Calculated properties

SiO2/GaN (polar faces), added O atom (bonded to 3 Ga at 1.88 to 1.89 Å; 1.1 Å into the GaN from the interface at the N face (000-1) of GaN) at an N dangling bond (backed by three Ga) with O in place of the N (charge 0; 1.1 Å into the GaN from the interface at the N face (000-1) of GaN) in a stack
functional: HSE06 hybrid DFT
remark: one small model of the interface
O IAO charge (ground state): -0.73 e

a-Hf0.5Zr0.5O2 on a-SiO2, O atom (bonded to 1 H at 0.97 Å and 3 Zr at 2.23 to 2.36 Å; bonded to the added H; 5.4 Å into the amorphous Hf0.5Zr0.5O2 from the interface) at interstitial H (charge +2; spin moment 1 μB; 5.0 Å into the amorphous Hf0.5Zr0.5O2 from the interface) in a stack
functional: HSE06 hybrid DFT
remark: one small model of the interface
O IAO charge (ground state): -0.78 e

a-Al2O3 on a-InGaZnO4, O atom (bonded to 1 H at 0.97 Å, 1 Zn at 2.15 Å and 2 In at 2.30 to 2.40 Å; bonded to the added H; 6.9 Å into the amorphous InGaZnO4 from the other interface) at an O vacancy with added 2 H (charge +2; 6.8 Å into the amorphous InGaZnO4 from the interface) in a stack
functional: HSE06 hybrid DFT
remark: one small model of the interface; includes a wider rearrangement of the stack; atoms move off their sites
O IAO charge (ground state): -0.85 e

HfO2/SiO2 gate stack on Si(001), added O atom (bonded to 2 Si at 1.61 to 1.62 Å with an angle of 152°; 1.4 Å into the amorphous SiO2 from the Si/SiO2 interface at the channel's upper face) at interstitial O (charge 0; 1.4 Å into the amorphous SiO2 from the Si/SiO2 interface at the channel's upper face) in a stack
functional: HSE06 hybrid DFT
remark: one small model of the interface; atoms move off their sites
O IAO charge (ground state): -0.91 e

SiO2-covered 4H-SiC(11-20), O atom (bonded to 3 Si at 1.82 to 1.84 Å; 0.3 Å from the defect's centre; 2.5 Å into the 4H-SiC from the interface) at a C vacancy (charge +1; spin moment 1 μB; 2.2 Å into the 4H-SiC from the interface) in a stack
functional: HSE06 hybrid DFT
remark: one small model of the interface; atoms move off their sites
O IAO charge (ground state): -0.78 e

a-HfO2 on a-In2O3, O atom (bonded to 1 N at 1.21 Å and 1 Hf at 2.20 Å with an angle of 124°; bonded to the added N; 0.6 Å into the amorphous In2O3 from the interface) at an O vacancy with added N (charge +5; 0.4 Å into the amorphous In2O3 from the interface) in a stack
functional: HSE06 hybrid DFT
remark: one small model of the interface; includes a wider rearrangement of the stack; an unsure alignment; atoms move off their sites; the passivant doesn't stay bonded at the defect; a lower structure may be missing
O IAO charge (ground state): -0.27 e